Sr3GeO5 (P-43m, No. 215) / r2SCAN meta-GGA / formation energy: -2.73 eV/atom
Ca2Mg2Si3Ge3 (Pm) / DFT (PBEsol) / formation energy: -0.18 eV/atom
In2SnSi3O11 (P1, No. 1) / r²SCAN+D3(BJ) / formation energy: -2.30 eV/atom
InGa4PSb4 (I-4, No. 82) / DFT (PBEsol) / formation energy: -0.14 eV/atom
TaCoAl5 (P4/mmm, No. 123) / optB86b-vdW / formation energy: -0.31 eV/atom
Nb2MoRu (P4/mmm) / r2SCAN meta-GGA / formation energy: -0.29 eV/atom
Ag3AsS4 (Pmn21) / r2SCAN meta-GGA / formation energy: -0.17 eV/atom
Ag4Co (I4/m, No. 87) / r2SCAN meta-GGA / formation energy: 0.25 eV/atom
BeMn2O8 (P-3m1) / r²SCAN+D3(BJ) / formation energy: -1.32 eV/atom
Be5STe4 (R3m) / SCAN (remark: doubtful: it includes the strain energy of another functional's geometry) / formation energy: -0.53 eV/atom
Fr2AuScBr2Cl4 (I4/mmm, No. 139) / DFT (PBEsol) / formation energy: -1.64 eV/atom
In2SeBr4 (I4/mmm) / DFT (PBEsol) / formation energy: -0.51 eV/atom
Hf2Au3Zn (P4mm, No. 99) / r²SCAN+D3(BJ) / formation energy: -0.40 eV/atom
NbWCuAl3 (R3m, No. 160) / DFT-LDA / formation energy: -0.28 eV/atom
BaSrBi2B2S8 (Cm, No. 8) / r²SCAN+D3(BJ) (remark: doubtful: it includes the strain energy of another functional's geometry) / formation energy: -1.16 eV/atom
Mg2Y2CuAu3 (I4mm, No. 107) / PET-MAD-S 1.6 (machine-learned potential) / formation energy: -0.60 eV/atom
Cu2In2SnSb (P-4m2) / rVV10 / formation energy: 0.04 eV/atom
Sc2O2Te (P-3m1) / HSE06 hybrid DFT (remark: doubtful: it includes the strain energy of another functional's geometry) / formation energy: -2.88 eV/atom
Sc2MnNiAu8 (I4/mmm, No. 139) / HSE06 hybrid DFT / formation energy: -0.49 eV/atom
NiCu2Al (P4/mmm, No. 123) / SevenNet-l3i5 (machine-learned potential) / formation energy: -0.31 eV/atom
W3MoN4 (P-6m2) / HSE06 hybrid DFT / formation energy: -0.09 eV/atom
MgCd3O4 (Pmmm) / r2SCAN meta-GGA / formation energy: -1.62 eV/atom
GaAl7N4As4 (R3m, No. 160) / DFT (PBEsol) / formation energy: -0.48 eV/atom
YSc2InN4 (Pmm2, No. 25) / r2SCAN meta-GGA / formation energy: -1.55 eV/atom
Be2HgZnTe4 (P3m1, No. 156) / r²SCAN+D4 (remark: doubtful: it includes the strain energy of another functional's geometry) / formation energy: -0.35 eV/atom
Y2AsBi (P4/nmm, No. 129) / HSE06 hybrid DFT / formation energy: -1.00 eV/atom
Sr2AlAsO6 (Fm-3m, No. 225) / RPA@r²SCAN / formation energy: -2.79 eV/atom
Hf2Ti2O (P4/mmm, No. 123) / r2SCAN meta-GGA / formation energy: -1.12 eV/atom
NiAu2Cu (Pmmm, No. 47) / r²SCAN+rVV10 / formation energy: 0.04 eV/atom
Cs2CaBr2I2 (I4/mmm, No. 139) / PET-OMat-S (machine-learned potential) / formation energy: -1.92 eV/atom
LiZrRhPb (F-43m, No. 216) / MS2 / formation energy: -0.60 eV/atom
Ru2Co (P-62m, No. 189) / r²SCAN+rVV10 / formation energy: 0.20 eV/atom